| compound | space group | functional | remark | result |
|---|---|---|---|---|
| tetragonal Pd15In4Bi | P4/mmm | r2SCAN | - | calculated band gap with SOC 0.00 eV |
| monoclinic rhenium pentafluoride (ReF5) | C2/c | r²SCAN+rVV10 | - | mean Bader charge on rhenium atoms 2.93 e; mean Bader charge on fluorine atoms -0.59 e |
| Ca2MgGa3 | Cm | r2SCAN | - | single-crystal elastic constant C11 99.3 GPa; single-crystal elastic constant C12 23.2 GPa; single-crystal elastic constant C13 21.4 GPa; single-crystal elastic constant C22 96.3 GPa; single-crystal elastic constant C23 40.1 GPa; single-crystal elastic constant C33 70.2 GPa |
| orthorhombic Ta5GaAlSn | Fmmm | r2SCAN | - | formation energy from the elements -0.23 eV atom⁻¹ |
| tetragonal Y2ScAuO | P4/mmm | r2SCAN | - | shortest Sc–O bond length 2.17 angstrom; shortest Y–O bond length 2.36 angstrom; shortest Y–Au bond length 3.21 angstrom |
| tetragonal plutonium tetraboride (PuB4) | P4/mbm | r2SCAN | - | net spin moment 0.00 Bohr magnetons per atom |
| SNAS (Sr3Al3NbSi2O14) | - | GW (G0W0@r²SCAN) | - | calculated smallest direct band-gap energy E_g,dir 6.68 eV; quasiparticle weight at the valence band maximum 0.77; quasi-particle pole strength at the conduction band bottom 0.80; calculated band gap with SOC 6.65 eV; calculated smallest same-k valence-to-conduction gap with SOC 6.67 eV |
| orthorhombic CeCuGe2 | Cmcm | r2SCAN | - | Bader volume averaged over Ce sites 21.5 Å^3; Bader volume averaged over Cu sites 14.5 Å^3; Bader volume averaged over Ge sites 21.2 Å^3 |
| monoclinic Rb3Ho2TmTe6 | C2/m | HSE06 | 4f levels left out | calculated band gap 1.97 eV |
| Ba2Sr4Sb3F2 | I4/mmm | r²SCAN+rVV10 | - | ħω_p (intraband, unscreened) 1.65 eV; smallest eigenvalue of the unscreened plasma frequency tensor 0.58 eV; ħω of the lowest plasmon 8.84 eV; solar-weighted absorptance of an optically thick sample 74 %; daylight transmission at 10 nm thickness 61 %; hyperbolic bandwidth 0.19 eV |
| orthorhombic Zr3Co2Ir | Cmmm | r2SCAN | - | EFG tensor eigenvalue V_zz for Co -0.75 ×10²¹ V/m²; EFG asymmetry (Co) 0.14; magnitude of e²qQ/h at the Co site 7.57 MHz; Co NQR frequency ν_NQR (highest line) 1.62 MHz |
| Y2Pd4Ga3Sn | P-4m2 | r2SCAN | - | single-crystal elastic constant C11 131 GPa; single-crystal elastic constant C12 94.0 GPa; single-crystal elastic constant C13 108 GPa; single-crystal elastic constant C33 160 GPa; single-crystal elastic constant C44 43.3 GPa; single-crystal elastic constant C66 35.8 GPa |